{"formula": "low-cristobalite SiO2(101) surface with 4.9 F per 100 Å²", "case": "etch step (*O)2SiF2 + H2O(g) → (*O)SiF2(OH) + *OH (H2O breaking the Si-O back bond; once the site has reacted with 1 HF), in-plane cell area of 1.63 nm²", "xc": "RPBE//r²SCAN+rVV10", "remark": "not checked against measurements", "adsorption energy before reaction (negative if bound) [eV]": 0.09, "reaction energy (from the separated reactants to the product) [eV]": 0.39, "reaction energy (from the separated reactants to the product, at the best site found) [eV]": -0.02}
{"formula": "low-density a-InGaZnO4 model with ρ = 5.53 g·cm⁻³", "case": "Ga atom (neighbours O at 1.79, 1.85, 1.85 and 1.91 Å; nearest metal Ga at 3.13 Å; 4.39 Å from the defect) at an O vacancy (charge +1; the missing O was bonded to 1 In and 2 Ga; nearest metals Ga at 1.7 Å, In at 1.8 Å, Ga at 2.5 Å, Zn at 3.4 Å and In at 3.4 Å)", "xc": "HSE06 on r²SCAN geometries", "remark": "a learned potential made the glass; this form is never the stable one in HSE06", "net s spin on the atom (in its PAW sphere) [electrons]": 0.003, "net p spin on the atom (in its PAW sphere) [electrons]": 0.003, "net d spin on the atom (in its PAW sphere) [electrons]": 0.002}
{"formula": "bare W(110)", "case": "reaction HfCp(NMe2)3 → C11H22HfN3* + H* (by C-H scission; HfCp(NMe2)3 = (cyclopentadienyl)tris(dimethylamido)hafnium) at a full inhibitor layer of pyrrole (bound by pyrrole → C4H4N* + ½ H2; 4.7 per nm²), 1.48 nm² cell, gas at 10 Pa", "xc": "transition-state theory on rev-vdW-DF2//r²SCAN+rVV10", "remark": "not checked against measurements; with estimated vibrations", "log10 of the rate constant of the reaction from the adsorbed state in s⁻¹ (250 °C)": -8.2}
{"formula": "NiAl(110) with 6.5 Cl per nm² on its terrace", "case": "etch step *NiCl + *Cl → NiCl2(g) (the Ni is an adatom, and takes Cl from the terrace), 0.92 nm² cell", "xc": "transition-state theory on RPBE//r²SCAN+rVV10", "remark": "not checked against measurements; the products lie above the transition state", "log10 of the rate constant of crossing the barrier in s⁻¹ (25 °C)": 10.9, "log10 of the rate constant of crossing the barrier in s⁻¹ (250 °C)": 11.6, "log10 of the rate constant of crossing the barrier in s⁻¹ (600 °C)": 12.0}
{"formula": "a stack of α-In2Se3-type Ga2Se3 (fourfold side down), α-In2Se3-type Ga2Se3 (fourfold side down) and α-In2Se3-type Ga2Se3 (fourfold side up) (bottom to top) in AbBcA BcCaB CbAaC stacking", "case": "sites lettered from the bottom, anions in capitals", "xc": "rev-vdW-DF2 with spin-orbit coupling", "remark": "not checked against measurements; rough, as the gap is nearly or fully closed", "valence band maximum relative to the vacuum above (at 0.29 of the way from Γ to M) [eV]": -4.981, "share of the valence band maximum on layer 1 from the bottom [%]": 0.00, "share of the valence band maximum on layer 2 from the bottom [%]": 80, "share of the valence band maximum on layer 3 from the bottom [%]": 20, "conduction band minimum relative to the vacuum above (at Γ) [eV]": -4.937, "share of the conduction band minimum on layer 1 from the bottom [%]": 85}
{"formula": "single V atom on freestanding pristine monolayer 1T-ZrS2", "case": "at the site where it adsorbs", "xc": "r²SCAN+rVV10", "Bader charge of V [e]": 1.24, "shortest V-S distance [Å]": 2.27, "shortest V-Zr distance [Å]": 3.16}
{"formula": "surface reaction AlCl3* + CoCl2* ⟶ AlCl4* + CoCl* on the Al/Co-terminated CoAl(110) slab", "xc": "rev-vdW-DF2", "remark": "this method puts whole depositions too far uphill; a bond is so stretched that an adsorbate may be little more than its pieces; the program warned about an electronic state", "reaction energy (each species adsorbed separately) [eV]": -0.60}
{"formula": "amorphous Si3N4 with surface densities of 4.3 NH2 and 4.3 NH per nm²", "case": "full inhibitor layer of CF3C2H4SH (bound by CF3C2H4SH + NH2* → C3H4SF3* + NH3), 1.16 nm² surface unit cell, packing density 3.4 molecules/nm²", "xc": "ωB97M-V//r²SCAN+rVV10", "remark": "r2SCAN+rVV10 missed its lab check on layers' densities and losses; one patch of a glass that a learned potential made; the slab has a lower form; this layer may not form", "mean reaction energy per molecule [eV]": -0.31, "reaction energy of putting back the most weakly held molecule [eV]": -0.17}
{"formula": "4H-SiC", "sg": "P63mc", "case": "interstitial H, net spin 1 μB at charge 0 and 0 μB at charge -1, in a metastable form at charge -1", "xc": "r2SCAN", "remark": "one charge is never the lowest (negative U); such barriers missed their lab check, and real ones can be far lower", "classical capture barrier from the configuration-coordinate curves (electron capture at charge 0) [eV]": 0.65, "Marcus capture barrier (electron capture at charge 0) [eV]": 0.60, "Marcus capture barrier (hole capture at charge -1) [eV]": 0.03}
{"formula": "electrode reaction [RuF(OH)2(H2O)3]⁺ + H⁺ + e⁻ ⇄ [RuF(OH)(H2O)4]⁺ in aqueous media", "xc": "ωB97M-V/SMD//B3LYP-D4 with 12 explicit outer waters", "remark": "the method's mean absolute error on like measurements is 0.19 V", "standard reduction potential vs SHE [V]": 1.23}
{"formula": "gaseous Hf(NHMe)4", "xc": "PBE0-D3(BJ)", "Hf-N distance (centre to ligand) [Å]": 2.037, "intrinsic atomic orbital charge on the central Hf [e]": 1.42, "Bader charge on the central Hf [e]": 2.48}
{"formula": "surface step CH3CO* + O* → CH2CO* + OH* on the (211) face of iridium", "xc": "rev-vdW-DF2", "remark": "not checked against measurements", "reaction energy (each species adsorbed separately) [eV]": 0.32}